DFT results

compound  case  theory  remark  result
a free-standing (111) film of 5 cation layers cut from cubic P-43m HfO2  at -3% biaxial strain, bare, held to its symmetry  r²SCAN+rVV10  not checked against measurements; keeps its phase only while its symmetry is held  mean cation–O bond length for 3-coordinate O on the positively polarized surface 2.17 Å; mean net Bader charge of O coordinated to 3 metal atoms at the positive polar face -1.35 e; mean cation–O bond length for 4-coordinate O on the positively polarized surface 2.19 Å; mean net Bader charge of O coordinated to 4 metal atoms at the positive polar face -1.35 e
unsupported 8-cation-layer ZrO2 (110) slab cleaved from the monoclinic P21/c phase  with 3 adsorbed H2O per face in a 39 Å² surface unit cell  r²SCAN+rVV10  not checked against measurements  average metal–oxygen bond distance for surface O bonded to 3 cations 2.10 Å; average q_Bader of surface O bound to 3 cations -1.31 e; average M–OH bond length for surface OH coordinated to 1 cation 2.12 Å; average Bader charge of surface OH bonded to 1 cation -0.70 e; mean cation–OH bond distance for 2-fold coordinated OH at the surface 2.17 Å; avg. OH Bader charge (at the surface, bound to 2 cations) -0.69 e
free-standing α-Al2O3(11-20) slab (corundum, R-3c) with 6 cation layers  H2O adsorbed on both surfaces at 4 per 36 Å² each, indexed to lattice parameters 4.8, 4.8 and 13.0 Å  r²SCAN+rVV10  not checked against measurements; some molecules are loosely bound and turn easily; sensitive to the arrangement of H  average bond length of 3-fold coordinated O at the surface with the lower vacuum level 1.84 Å; average Bader charge of 3-fold cation-coordinated oxygen at the lower-vacuum-level surface -1.65 e; average bond length of 4-fold coordinated O at the surface with the lower vacuum level 1.91 Å; average Bader charge of 4-fold cation-coordinated oxygen at the lower-vacuum-level surface -1.68 e; avg. bond length of OH bound to 1 cation (lower-E_vac face) 1.86 Å; average OH Bader charge on the termination with the lower vacuum level (species bound to 1 cation) -0.77 e
unsupported 6-cation-layer (100) slab cleaved from ferroelectric o-Hf0.5Zr0.5O2 (Pca21)  P along c, Hf and Zr ordered on alternate planes, Cl substituted for 1 O per 26 Å² on each face, 2 Cl per O removed  r²SCAN+rVV10  not checked against measurements  mean cation–O bond length for 3-coordinate O on the positively polarized surface 2.09 Å; mean net Bader charge of O coordinated to 3 metal atoms at the positive polar face -1.32 e